{"compound": "delta-yttrium(II) hydride", "method": "optB86b-vdW", "formation energy [eV per atom]": -0.78, "experimental value": "formation enthalpy -221.8 kJ/mol (cubic, 298 K)"}
{"compound": "6H-ZnBa3Sb2O9", "method": "revPBE+D3", "formation energy [eV per atom]": -2.08}
{"compound": "cubic Ba2YTaO6 (barium yttrium tantalate)", "space_group": "Fm-3m", "method": "PBE+D3", "formation energy [eV per atom]": -3.26}
{"compound": "scheelite-type BaMoO4", "space_group": "I41/a", "method": "r2SCAN+D3", "formation energy [eV per atom]": -2.77, "experimental value": "formation enthalpy -1507.5 kJ/mol, or -2.604 eV/atom (298 K)"}
{"compound": "tetragonal Ru2USi2", "space_group": "I4/mmm", "method": "r2SCAN+rVV10", "formation energy [eV per atom]": -0.81}
{"compound": "AuIn2", "space_group": "Fm-3m", "method": "HSE06, corrected for spin-orbit coupling", "formation energy [eV per atom]": -0.29, "experimental value": "formation enthalpy -18 kcal/mol (298.15 K)"}
{"compound": "orthorhombic Co2Sr2O5", "space_group": "Ima2", "method": "rVV10", "formation energy [eV per atom]": -2.02}
{"compound": "Cs2Hg3I8", "space_group": "Cm", "method": "optB86b-vdW", "formation energy [eV per atom]": -0.69}